First-principles data

interstitial B at the coincidence interface of B20 CoSi(001) with two sheets of graphene, most stable interstitial site, one solute atom per 0.77 nm², matched at 4:15 surface cells, rotated by 15°, graphene strained by 0.8% and -3% / r2SCAN+rVV10 (remark: not checked against measurements; an idealized interface, with no sites tried inside the graphene; r2SCAN probably overstates its magnetism; may not be fully relaxed; the host has moments that may be an artifact; the interface was relaxed in a higher electronic state) / segregation energy relative to an interstitial site in bulk CoSi (negative = favourable): -1.48 eV